Relaxed structures from a DFT study of interstitial H near the interface of HfO2 on In-terminated InP(001)

They can include metastable forms and reference structures, such as a clean host or a free molecule. Learned potentials proposed many of the starting structures, and made any amorphous part.

A periodic cell (H3Hf40In48O91P40, charge -1), relaxed in HSE06:
222
Lattice="11.8136 0 0 0 11.8136 0 -0.8021 0.7051 27.9106" pbc="T T T"
H 9.427 10.518 0.053
O 1.33 1.624 0.221
In 9.135 5.62 0.199
In 11.721 8.834 0.259
In 5.285 9.365 0.299
In 8.694 0.172 0.637
In 11.514 3.122 0.775
In 2.724 0.146 1.17
P 7.183 4.492 1.507
P 4.027 7.59 1.599
P 1.306 4.842 1.652
P 10.063 7.514 1.656
P 6.923 10.58 1.85
P 4.314 1.92 1.852
P 1.054 10.36 2.018
P 9.993 1.684 2.154
In 5.66 6.085 2.933
In 8.487 9.011 3.138
In 2.636 3.349 3.21
In 11.586 6.11 3.245
In 5.608 0.276 3.405
In 8.39 3.183 3.399
In 2.641 8.876 3.367
In 11.49 0.143 3.485
P 4.223 4.744 4.562
P 7.041 7.507 4.605
P 1.25 1.719 4.715
P 10.011 4.662 4.696
P 9.944 10.42 4.749
P 4.081 10.512 4.726
P 6.972 1.753 4.932
P 1.209 7.448 4.871
In 5.608 9.026 6.14
In 2.621 0.165 6.225
In 8.521 0.172 6.202
In 11.467 3.135 6.161
In 8.538 6.11 6.176
In 11.499 8.993 6.202
In 5.386 3.371 6.38
In 2.844 5.939 6.361
H 4.075 4.595 7.513
P 4.089 1.61 7.69
P 10.046 1.608 7.665
P 1.073 4.619 7.65
P 7.127 4.653 7.722
P 9.995 7.567 7.675
P 4.14 7.657 7.713
P 1.11 10.524 7.683
P 7.096 10.456 7.657
In 8.575 3.101 9.117
In 2.658 3.224 9.054
In 5.535 6.066 9.142
In 11.457 6.089 9.138
In 5.603 11.947 9.064
In 8.55 9.005 9.181
In 2.594 9.068 9.161
In 11.5 11.986 9.215
P 7.069 1.596 10.558
P 1.176 1.742 10.598
P 10.022 4.583 10.603
P 7.073 7.524 10.642
P 1.11 7.568 10.639
P 4.117 10.552 10.575
P 4.009 4.668 10.677
P 10.071 10.418 10.687
In 5.524 3.085 11.938
In 5.587 9.065 12.007
In 8.533 11.901 12.036
In 2.654 12.062 11.997
In -0.246 3.235 12.107
In 8.555 6.014 12.096
In 2.503 6.127 12.21
In -0.34 8.907 12.286
P 9.996 1.671 13.408
P 6.979 4.507 13.426
P 4.094 7.707 13.528
P 1.304 10.543 13.492
P 4.15 1.65 13.568
P 7.038 10.476 13.558
P 9.978 7.325 13.731
P 0.949 4.762 13.769
In 2.835 3.435 14.735
In 11.344 11.854 14.684
In 8.309 2.884 14.817
In 5.609 6.126 14.765
In 8.401 8.88 14.986
In 5.768 12.107 15.021
In 2.973 9.401 15.055
O 10.173 10.18 15.17
O 3.99 5.07 15.594
In 11.015 6 15.762
O 7.195 1.499 15.912
O 9.478 4.295 15.863
O 7.061 7.166 15.876
O 4.473 10.649 16
H 2.17 8.934 16.502
O -0.398 7.933 16.725
O -0.219 11.823 16.746
O 2.518 3.074 16.79
Hf 10.707 9.856 17.045
O 0.955 5.645 17.125
O 8.605 9.042 17.143
Hf 3.115 5.105 17.418
O 5.055 1.154 17.626
O 6.994 3.617 17.706
Hf 8.927 4.078 17.763
O 6.809 11.24 17.79
O 9.097 2.037 17.899
O 10.265 5.738 17.884
O 2.995 7.105 17.853
Hf 7.183 7.412 17.855
Hf 4.829 10.861 17.939
O -0.056 2.809 17.954
Hf 7.089 1.519 18.144
Hf 3.39 2.022 18.245
Hf 0.975 7.551 18.217
O 4.391 3.866 18.347
O 5.809 8.815 18.256
O 0.6 9.545 18.323
O 9.748 11.113 18.32
Hf 10.909 1.071 18.377
O 5.479 6.328 18.395
O 2.926 11.789 18.418
Hf 0.07 4.543 18.785
O 7.852 5.606 18.9
Hf 8.094 10.185 19.038
O 2.041 4.827 19.197
Hf 5.988 4.563 19.436
Hf 4.243 7.673 19.421
O 8.501 7.979 19.389
O 3.98 9.783 19.532
O 9.924 4.155 19.584
O 0.434 11.886 19.61
Hf 1.863 10.442 19.673
O 6.289 2.586 19.845
O -0.218 6.843 19.849
O 2.134 8.189 19.942
O 7.707 12.275 19.893
Hf 9.517 6.32 19.979
O 3.08 2.468 20.161
O 10.392 1.487 20.509
O 4.134 5.614 20.519
O 6.792 9.819 20.639
O 9.477 10.145 20.619
O 5.001 12.113 20.701
O 0.307 4.057 20.771
Hf 2.311 4.297 21.159
O 0.544 9.895 21.342
Hf 10.951 11.47 21.258
Hf 6.756 1.409 21.409
O 4.842 8 21.375
Hf 4.964 10.217 21.438
Hf 10.237 3.29 21.459
O 6.494 5.01 21.471
O 2.829 11.091 21.495
O 9.304 5.23 21.708
Hf 1.006 7.797 21.725
Hf 3.385 1.262 21.778
O 8.238 2.754 22.04
Hf 8.2 9.909 22.145
O 1.981 2.682 22.319
Hf 5.01 6.129 22.331
O 1.826 5.973 22.36
O 5.01 2.11 22.541
O 8.193 7.996 22.532
O 6.725 11.418 22.619
O 0.43 12.261 22.615
O -0.444 7.726 22.949
O 9.683 11.193 22.854
O 2.306 8.761 22.974
O 3.931 4.531 23.094
O -0.611 3.359 23.215
Hf 7.872 4.625 23.155
Hf 1.623 10.684 23.266
O 4.642 10.177 23.428
O 2.718 0.742 23.752
Hf 0.753 2.068 23.907
O 6.52 6.058 23.852
O 4.029 6.798 24.125
O 6.58 3.272 24.347
O 9.088 5.958 24.315
O 8.028 9.86 24.294
O -0.053 10.025 24.322
Hf 4.632 3.014 24.426
Hf 2.217 5.671 24.412
Hf 8.043 7.757 24.507
O 8.982 3.466 24.576
Hf 6.242 10.912 24.628
O 2.175 3.593 24.683
O 10.838 0.904 24.759
O 0.17 5.903 24.822
O 5.99 8.454 24.793
Hf 3.743 8.797 24.799
Hf 9.883 10.805 24.83
O 5.2 0.906 24.933
Hf -0.11 8.046 24.92
O 2.469 10.367 25.117
Hf 10.413 4.694 25.228
O 7.956 12.069 25.248
O 1.959 7.605 25.269
O 9.799 8.584 25.39
Hf 7.858 2.172 25.624
Hf 5.498 6.54 25.713
O -0.076 3.234 25.848
Hf 3.386 12.093 25.779
O 1.426 1.232 25.909
O 4.984 4.605 25.974
O 4.84 10.443 26.128
O 3.711 2.391 26.389
O 7.348 6.869 26.402
Hf -0.616 1.213 26.649
O 4.163 7.736 26.63
Hf 1.846 3.274 26.669
O 2.229 5.236 26.67
O 10.658 11.084 26.784
O 9.431 2.072 26.964
O 0.223 8.215 27.074
O 9.792 5.067 27.161
O 6.738 2.258 27.301
In 2.02 7.172 27.503
O 3.114 11.62 27.749
In 5.133 3.476 27.827

A periodic cell (H5Hf80In96O182P80, charge +1), relaxed in HSE06:
443
Lattice="11.8136 11.8136 0 -11.8136 11.8136 0 -0.8021 0.7051 27.9106" pbc="T T T"
H -2.387 10.516 0.033
H 9.48 10.483 0.132
In -2.754 5.676 0.181
In -6.55 9.237 0.199
In 5.275 9.297 0.249
O 1.352 13.428 0.222
In -2.681 17.42 0.188
In -0.094 8.832 0.251
O -10.338 13.294 0.297
In -0.114 20.63 0.251
In -0.435 3.103 0.456
In -3.157 11.949 0.642
In 8.707 11.972 0.63
In -0.32 14.886 0.733
In 2.738 11.959 1.149
In -9.016 11.844 1.169
P 1.194 4.792 1.531
P -4.627 16.265 1.526
P 7.157 16.31 1.529
P 4.018 7.551 1.627
P 4.016 19.346 1.626
P -1.762 7.515 1.651
P 1.29 16.597 1.663
P -1.762 19.296 1.659
P -4.931 10.499 1.798
P 6.916 10.524 1.799
P -7.457 13.676 1.916
P 4.321 13.721 1.881
P 1.067 10.358 2.005
P 1.067 22.118 2.025
P -1.822 13.452 2.144
P 10.044 13.504 2.1
In 2.215 2.931 2.785
In 5.692 6.071 2.916
In 5.627 17.848 3.002
In -3.346 8.985 3.124
In 8.465 8.974 3.112
In -0.293 6.035 3.194
In 2.62 15.123 3.236
In -0.263 17.856 3.216
In 2.661 8.904 3.345
In 8.441 14.986 3.334
In 11.452 11.888 3.433
In -6.206 11.964 3.412
In 5.591 12.009 3.35
In -3.368 14.983 3.383
In 2.651 20.662 3.357
In -0.321 11.927 3.477
H 3.522 3.848 4.282
P -4.776 7.483 4.617
P 7.038 7.478 4.619
P 1.191 1.632 4.725
P -1.819 4.641 4.722
P -1.87 10.386 4.737
P 9.92 10.381 4.732
P 1.238 13.495 4.727
P -1.799 16.447 4.743
P 4.185 16.499 4.686
P 4.382 4.826 4.838
P 1.137 7.474 4.767
P -7.731 10.45 4.773
P 4.085 10.492 4.762
P 7.057 13.463 4.821
P 1.13 19.287 4.814
P -4.743 13.442 4.858
In -0.346 3.128 6.162
In -3.309 6.087 6.195
In -6.198 8.96 6.179
In -0.339 8.984 6.216
In 5.608 8.989 6.157
In -3.238 11.917 6.248
In 8.548 11.938 6.221
In -9.159 11.967 6.231
In 2.628 11.987 6.241
In -0.315 14.922 6.184
In 5.559 14.977 6.209
In -3.284 17.904 6.197
In 2.682 17.869 6.233
In -0.341 20.819 6.22
In 2.649 6.111 6.274
In -6.159 14.952 6.317
P 1.151 4.584 7.644
P -1.815 7.525 7.68
P 4.133 7.577 7.717
P -4.728 10.431 7.675
P 7.083 10.441 7.665
P 1.13 10.494 7.679
P -1.753 13.41 7.687
P 10.05 13.416 7.666
P -7.717 13.489 7.686
P 4.099 13.491 7.679
P 1.156 16.405 7.658
P 7.048 16.42 7.699
P -1.811 19.355 7.686
P 4.121 19.366 7.709
P 1.13 22.329 7.68
P -4.712 16.443 7.755
In -0.321 6.066 9.139
In -6.207 11.962 9.07
In 5.602 11.972 9.061
In 8.549 14.904 9.112
In -0.313 17.886 9.138
In 2.606 3.149 9.155
In 5.576 6.083 9.217
In -3.249 8.985 9.191
In 2.604 9.035 9.171
In -0.312 11.941 9.219
In -3.229 14.896 9.15
In 2.61 14.958 9.151
In 5.573 17.884 9.203
In -3.255 20.811 9.187
In 2.604 20.841 9.155
In -0.322 23.771 9.213
P -7.695 10.539 10.548
P -1.786 4.567 10.576
P 1.116 7.553 10.643
P 4.124 10.545 10.552
P -4.736 13.396 10.572
P 7.075 13.399 10.566
P -10.67 13.508 10.636
P 1.15 13.5 10.637
P -1.769 16.392 10.595
P 1.116 19.377 10.643
P 4.013 4.649 10.665
P -4.722 7.516 10.66
P -1.735 10.392 10.698
P 4.014 16.46 10.665
P -4.72 19.343 10.668
P -1.74 22.218 10.694
In -6.279 14.887 11.949
In 5.534 14.887 11.948
In -6.228 9.067 12.009
In 5.583 9.073 12.018
In -3.269 11.884 12.047
In 8.539 11.893 12.047
In -9.144 12.028 12.013
In 2.674 12.027 12.019
In -0.265 3.236 12.124
In -3.235 5.99 12.106
In -0.25 15.046 12.128
In -3.236 17.809 12.11
In 2.507 6.117 12.217
In 2.509 17.933 12.209
In -0.332 8.889 12.305
In -0.335 20.713 12.299
P -1.816 13.478 13.412
P 9.989 13.485 13.417
P -4.828 16.317 13.427
P 6.988 16.315 13.426
P -7.716 7.699 13.52
P 4.098 7.696 13.525
P -10.512 10.529 13.5
P 1.308 10.521 13.502
P -4.769 10.465 13.556
P 7.041 10.473 13.562
P -7.659 13.453 13.565
P 4.155 13.456 13.569
P -1.823 7.309 13.737
P -1.828 19.137 13.736
P 0.95 4.76 13.767
P 0.954 16.579 13.764
In -0.462 11.849 14.685
In -8.98 15.237 14.733
In 2.837 15.246 14.732
In -0.47 23.668 14.685
In -3.495 14.699 14.826
In 8.311 14.704 14.839
In -6.203 17.93 14.776
In 5.617 17.937 14.767
In -3.407 8.869 14.989
In -6.034 12.103 15.019
In 5.774 12.107 15.027
In -3.413 20.69 14.995
In -8.834 9.389 15.057
In 2.98 9.386 15.066
O -1.63 10.169 15.16
O -1.64 21.992 15.166
O 3.979 5.069 15.59
O 3.992 16.884 15.582
In -0.812 5.998 15.789
In -0.805 17.821 15.775
O -2.338 4.306 15.885
O -4.746 7.162 15.875
O -4.613 13.313 15.907
O 7.195 13.315 15.918
O -2.335 16.12 15.867
O -4.755 18.971 15.886
O -7.335 10.645 15.983
O 4.475 10.647 15.991
H 2.185 8.928 16.518
H 2.171 20.754 16.503
O -0.404 7.93 16.732
O -0.214 11.825 16.742
O -0.406 19.754 16.725
O -0.233 23.651 16.744
O -9.307 14.88 16.785
O 2.515 14.894 16.782
Hf -1.104 9.858 17.042
Hf -1.113 21.677 17.047
O 0.933 5.641 17.136
O -3.208 9.041 17.14
O 0.948 17.465 17.117
O -3.214 20.865 17.145
Hf 3.088 5.097 17.412
Hf 3.115 16.924 17.409
O -6.758 12.971 17.611
O 5.048 12.971 17.618
O -4.825 15.437 17.703
O 6.99 15.438 17.707
Hf -2.892 4.081 17.788
O -5.006 11.243 17.78
O 6.802 11.245 17.793
Hf -2.894 15.901 17.769
O 2.991 18.925 17.842
O -1.564 5.746 17.919
O 2.986 7.092 17.863
Hf -4.632 7.412 17.857
Hf -6.984 10.864 17.922
Hf 4.824 10.863 17.931
O -2.717 13.861 17.892
O 9.087 13.853 17.906
O -0.051 14.625 17.95
O -1.552 17.563 17.893
Hf -4.638 19.228 17.866
O -0.083 2.833 17.958
Hf -4.724 13.338 18.136
Hf 7.08 13.338 18.147
Hf 0.967 7.551 18.227
O -6.008 8.815 18.247
Hf -8.42 13.837 18.239
Hf 3.383 13.84 18.238
Hf 0.974 19.372 18.211
O 5.795 8.819 18.25
O 0.598 9.546 18.322
O -2.069 11.122 18.303
O 9.748 11.118 18.334
O -7.432 15.691 18.34
O 4.386 15.682 18.341
O 0.596 21.368 18.312
Hf -0.912 1.086 18.373
O -6.341 6.328 18.385
O -8.888 11.794 18.401
O 2.925 11.79 18.415
Hf -0.908 12.891 18.37
O -6.334 18.152 18.433
Hf 0.051 4.552 18.814
Hf 0.07 16.358 18.779
O -3.971 5.61 18.922
O -3.965 17.421 18.911
Hf -3.717 10.192 19.024
Hf 8.088 10.192 19.038
O 2.025 4.825 19.202
O 2.039 16.654 19.187
Hf -7.575 7.681 19.407
Hf 4.237 7.686 19.422
O -3.317 7.986 19.389
Hf -5.835 16.376 19.446
Hf 5.977 16.382 19.436
O -3.319 19.799 19.389
O -7.833 9.794 19.519
O 3.979 9.789 19.535
O -1.904 4.154 19.62
O -11.389 11.898 19.602
O 0.43 11.89 19.604
O -1.888 15.974 19.586
Hf -9.953 10.457 19.657
Hf 1.859 10.451 19.669
O -5.525 14.401 19.84
O 6.283 14.407 19.846
O -0.22 6.846 19.866
O 2.131 8.196 19.943
O -4.097 12.283 19.881
O 7.706 12.28 19.895
O -0.214 18.676 19.857
O 2.134 20.015 19.93
Hf -2.309 6.33 20
Hf -2.296 18.142 19.977
O -8.733 14.282 20.157
O 3.076 14.288 20.155
O -1.424 1.51 20.528
O -1.418 13.312 20.506
O 4.134 17.432 20.515
O 4.124 5.558 20.558
O -5.018 9.829 20.628
O 6.785 9.823 20.644
O -2.328 10.157 20.607
O -2.344 21.952 20.624
O -6.802 12.127 20.694
O 5.003 12.121 20.709
O 0.298 4.059 20.806
O 0.313 15.877 20.764
Hf 2.314 16.122 21.146
Hf 2.311 4.305 21.155
Hf -0.882 23.286 21.232
O 0.547 9.906 21.347
Hf -0.86 11.483 21.255
O 0.539 21.714 21.33
O -6.977 8.012 21.364
O 4.833 7.98 21.376
Hf -6.848 10.226 21.412
Hf 4.959 10.224 21.43
Hf -5.034 13.233 21.401
Hf 6.758 13.23 21.409
Hf -1.578 3.308 21.497
O -8.99 11.115 21.469
O 2.828 11.106 21.491
Hf -1.565 15.114 21.457
O -5.321 16.826 21.489
O 6.485 16.837 21.48
O -2.51 5.232 21.737
Hf 1.01 7.811 21.726
O -2.499 17.058 21.712
Hf 0.988 19.612 21.699
Hf -8.398 13.087 21.767
Hf 3.388 13.087 21.774
O -3.564 14.583 22.035
O 8.231 14.58 22.05
Hf -3.606 9.917 22.128
Hf 8.195 9.918 22.149
O -9.809 14.504 22.323
O 1.993 14.514 22.323
O 1.824 17.801 22.349
Hf -6.814 17.934 22.348
Hf 5.001 17.965 22.325
O 1.845 5.986 22.358
O -3.618 8.005 22.519
O -6.777 13.947 22.536
O 5.008 13.943 22.544
O -3.628 19.819 22.543
O -5.075 11.43 22.607
O 6.736 11.439 22.624
O -11.395 12.261 22.585
O 0.434 12.281 22.614
O -2.127 11.203 22.849
O 9.684 11.211 22.854
O -0.449 19.555 22.943
O -0.438 7.74 22.955
O 2.318 8.777 22.971
O 2.305 20.581 22.956
O 3.926 16.37 23.098
Hf -3.925 16.457 23.148
Hf -3.978 4.633 23.154
Hf -10.195 10.683 23.228
O -0.59 15.198 23.217
O -7.894 16.338 23.194
O -0.616 3.403 23.323
Hf 1.625 10.701 23.262
O -7.196 10.23 23.397
O 4.652 10.192 23.42
O -9.108 12.559 23.733
O 2.729 12.571 23.753
O -5.314 6.083 23.861
Hf -11.037 13.84 23.857
Hf 0.764 13.899 23.901
O -5.295 17.865 23.868
O 4.032 6.809 24.142
O 4.015 18.635 24.128
O -2.76 5.978 24.307
O -3.782 9.874 24.281
O 8.032 9.878 24.299
O -0.05 10.046 24.322
O -2.723 17.789 24.327
O -0.058 21.862 24.308
Hf 2.201 5.687 24.412
Hf -7.099 14.829 24.436
Hf 4.611 14.842 24.418
O -5.179 15.071 24.361
O 6.556 15.113 24.364
Hf 2.211 17.502 24.395
Hf -3.787 7.78 24.494
Hf -3.77 19.587 24.514
O -2.857 3.464 24.571
Hf -5.567 10.917 24.597
Hf 6.25 10.936 24.622
O -2.799 15.286 24.563
O 1.939 3.648 24.714
O -5.849 8.502 24.736
O 2.192 15.42 24.688
O -0.972 0.958 24.784
O 0.164 5.941 24.828
O 5.994 8.46 24.79
Hf -8.08 8.834 24.751
Hf 3.753 8.818 24.773
Hf -1.935 10.817 24.823
O -0.982 12.736 24.76
O 0.177 17.736 24.811
Hf -1.931 22.639 24.825
Hf -0.113 8.071 24.923
O -6.626 12.733 24.919
O 5.208 12.741 24.939
Hf -0.11 19.881 24.906
Hf -1.41 4.717 25.14
O -9.362 10.392 25.094
O 2.475 10.381 25.111
Hf -1.386 16.522 25.217
O 1.963 7.629 25.264
O -3.85 12.08 25.25
O 7.96 12.083 25.263
O 1.957 19.44 25.264
O -2.019 8.601 25.389
O -2.01 20.425 25.395
Hf -3.888 13.992 25.645
Hf 7.837 14 25.628
Hf -6.345 6.573 25.7
Hf -8.427 12.111 25.741
Hf -6.316 18.367 25.715
Hf 3.395 12.102 25.777
O -10.438 13.142 25.841
O 1.436 13.055 25.905
O -0.064 15.065 25.86
O -6.764 16.418 26.003
O 4.978 16.458 26.001
O -6.983 10.468 26.078
O 4.844 10.454 26.108
O -0.236 3.427 26.291
O -4.525 6.974 26.4
O -8.125 14.233 26.369
O 3.714 14.217 26.408
O -4.474 18.706 26.415
O -7.649 7.831 26.638
O 4.173 7.79 26.648
Hf -0.585 13.016 26.642
Hf -0.595 1.202 26.677
Hf 1.816 3.318 26.692
O 2.31 5.263 26.676
Hf 1.85 15.11 26.67
O 2.229 17.071 26.675
O -1.15 11.086 26.786
O -1.129 22.899 26.787
O 9.414 13.848 26.991
O -2.335 13.913 26.995
O -2.202 5.147 27.06
O 0.237 8.217 27.087
O 0.211 20.019 27.074
O -2.03 16.876 27.158
O -5.06 14.059 27.3
O 6.74 14.078 27.322
In 2.063 7.207 27.459
In 2.011 19.001 27.484
O -8.693 11.559 27.696
O 3.12 11.59 27.747
In -6.677 15.269 27.813
In 5.13 15.295 27.827
